## ferroelectric LN [R3c], 4 GPa
AM05 results
remark: doubtful
hole mass (harmonic mean over directions): 1.764 m_e

## alpha-Zr₂N₂S, -1% (0001) biaxial strain
PBEsol results
mean electron mass: 0.41 electron masses